First-principles data

## the reaction N2O* → NO* + N* on Ru(0001) precovered with 2.0 CH2CHCHCH2 per nm², 1.02 nm² cell
rev-vdW-DF2 results
dTS(N–N) of the breaking bond: 1.67 Å
imaginary frequency of the transition state (magnitude, rigid slab): 339 cm^-1
net Bader charge of the adsorbate at the transition state: -1.30 e
ZPE(TS) − ZPE(reactant state): -0.02 eV

## cubic ZnS (F-43m) with I/(I+S) = 6.25% (1.6×10²¹ cm⁻³), periodic array of neutral dopants, at the undoped r2SCAN lattice, no spin-orbit coupling
r2SCAN results
remark: not checked against measurements; the sampled k-points may miss some valleys
Fermi level referenced to the CBM in the charged, jellium-compensated undoped cell with as many conduction electrons: 1.183 eV

## vacant Si site near the boundary between Si2N2O and a Si(001) substrate, 5.2 Å into the Si from interface 1, at a site bonded to 4 Si
HSE06 results
remark: one site in one model; one charge is only metastable; a nearby site is lower; a lower state of another sort isn't counted; this method missed its lab check
vertical (Franck–Condon) transition level from charge state -1 to -2, above EV of Si: 1.49 eV
reorganization energy in the final charge state, q = -1 → -2: 0.34 eV
vertical (Franck–Condon) transition level from charge state -2 to -1, above EV of Si: 0.81 eV
reorganization energy in the final charge state, q = -2 → -1: 0.33 eV
total mass-weighted displacement, -1/-2: 4.9 amu^½ Å

## aqueous cleavage of the Si-O bond of Si(OH)3-OC(O)CH3 (a cluster model of deposited SiO2) by water (helped by H3PO4), 3 further explicit waters, etchant at 1 mol/L, associative path
r2SCAN-D4/SMD//B3LYP-D4 results
remark: this method missed its lab check
maximum Gibbs energy rise from the reactants or any minimum to a later transition state at 25 °C: 35.7 kJ mol⁻¹
log10(k_Eyring/s⁻¹) per bond at 25 °C with 1 mol/L etchant: 6.5

## alpha-alumina [No. 167], yttrium atom occupying an aluminum lattice site paired with the aluminum vacancy, charge 0, spin 1/2, about C1 symmetry, nucleus: Al with 6 O at 1.82 to 2.00 Å, 1.87 Å from the atom with the most spin
r2SCAN on HSE06 geometries results
remark: a lower, rearranged state exists; the isotropic part lacks core polarization
isotropic component of the aluminum-27 hyperfine interaction: -22.5 MHz
²⁷Al anisotropic hyperfine constant b (A∥ = a + 2b): 1.01 MHz

## bromellite (beryllium oxide), carbon atom occupying a beryllium lattice site, charge -2, C relaxed off the site, like an interstitial beside a vacancy, no free-carrier scattering, 1e20 defects/cm³, averaged over directions
HSE06 (partly with r2SCAN force constants) + T-matrix and Boltzmann transport results
remark: the same calculation in r2SCAN missed its lab check on dopants that give free carriers; the defect's scattering is probably a little low
decrease in the lattice contribution to the thermal conductivity at 300 K: 67 %
extra thermal resistivity at T = 300 K: 5.2 m K/kW

## amorphous multicomponent oxide with In, Ga and Zn cations in a mole ratio of 2:1:3, In atom (bonded to 6 O at 2.14 to 2.25 Å), defect-free, quenched sample 5
LAK on r2SCAN geometries results
remark: such values missed their lab check, which had only other elements; a learned potential made the glass
C_Q (e²qQ/h) of ¹¹⁵In: 113 MHz

## HfSiO4 [I41/amd], Al on Si's site next to Ti on Hf's site, charge +2, spin 3/2, about C1 symmetry, nucleus: Hf with 8 O at 2.05 to 2.31 Å, 4.05 Å from the atom with the most spin
HSE06 results
spin density integrated over the atom's Voronoi cell: -0.014 electrons
integrated s spin density inside the atomic PAW sphere: -0.001 electrons
integrated p spin density inside the atomic PAW sphere: -0.001 electrons
d contribution to the site's PAW-sphere spin magnetisation: -0.013 electrons

## cubic scandium oxide [No. 206], nitrogen atom occupying an oxygen lattice site, net spin 1 μB at charge +4 and 2 μB at charge +3, in a metastable form at charge +4
HSE06 results
remark: may be a broken-symmetry spin state; one charge is never the lowest (negative U); an unsure charge correction; one charge would lose its carrier to a band; the carrier changes its orbital on the way; from an extrapolated curve; such barriers missed their lab check, and real ones can be far lower
classical hole capture barrier at charge +3 from the configuration coordinate diagram: 0.31 eV

## cobalt [No. 225], carbon interstitial defect, 108-site supercell
r2SCAN results
remark: not checked against measurements; r2SCAN overstates cobalt's moment
E_f(off-center C_Co) − E_f(this site), with any replaced atom at its bulk chemical potential: 1.35 eV

## SiClF3(ads) → SiF3(ads) + Cl(ads) on WSi2(112) (tetragonal, Si termination, F precoverage 9.6 nm⁻²), 1.24 nm² cell
rev-vdW-DF2 results
remark: the barrier may be too high, as the path starts above the reactants' lowest state; the surface itself rearranges; the layer rearranges into a higher form than its reference, and a lower one may exist; may include a further rebuilding of the surface
r(Si···Cl) of the scissile bond in the transition structure: 2.25 Å
imaginary frequency of the transition state (magnitude, rigid slab): 94 cm^-1
net Bader charge of the adsorbate at the transition state: -0.26 e
ZPE(TS) − ZPE(reactant state): -0.03 eV

## AlN with 6.25% cation-site Zr doping compensated by 2.08% cation-site vacancies in the layered-hexagonal (h-BN-type) phase, layers held planar, clamped to the wurtzite phase's (0001) plane at 0% biaxial strain, one quasi-random Al44Zr3N48 cell
PBEsol results
remark: not checked against measurements
ΔE vs. wurtzite film: 290.4 meV per formula unit

## clean Cu2O(111), surface O atom (bonded to 3 Cu, and to Al of the adsorbate; 0.4 Å below the adsorbate-free surface's top heavy atom) beside reacted AlMe3 (split into CH3Al (on O), CH3 (on O) and CH3CuO (with CuO from the slab, with no bond to the surface)), coverage 0.81 per nm²
HSE06 ΔSCF on r2SCAN+rVV10 geometries results
remark: its lab check passed, but had no case like this; another termination may be more stable; the surface is metastable, as it has a lower form; includes a rearrangement of the slab; other products may be lower
binding energy Eb of the oxygen 1s level with respect to the vacuum level of the surface without adsorbates (calibrated to one measured line): 535.69 eV
XPS chemical shift of O 1s from the substrate component: 0.02 eV

## amorphous GaZnO_x (Ga/Zn = 1/2), Ga atom (bonded to 4 O; 3.99 Å from the defect) at interstitial H (charge +1; as a hydroxyl; nearest metals Zn at 2.2 Å, Ga at 2.5 Å, Zn at 2.5 Å, Zn at 2.9 Å and Ga at 3.0 Å)
HSE06 on r2SCAN geometries results
remark: such values missed their lab check; a learned potential made the glass
C_Q (e²qQ/h) of ⁷¹Ga: -13.5 MHz

## amorphous multicomponent oxide with In, Ga and Zn cations in a mole ratio of 2:3:1, O atom (bonded to 2 In and 1 Ga at 1.87 to 2.14 Å), defect-free, quenched sample 3
LAK on r2SCAN geometries results
remark: such values missed their lab check; a learned potential made the glass
¹⁷O quadrupole coupling C_Q (eQV_zz/h): 3.49 MHz

## the reaction HI* → H* + I* on Mo(110) precovered with 6.2 Br per nm², 1.12 nm² cell
RPBE//rev-vdW-DF2 results
remark: any barrier to entering the layer is left out; the saddle is mainly another motion than the bond's breaking
TS energy vs. gas-phase reactant: 0.28 eV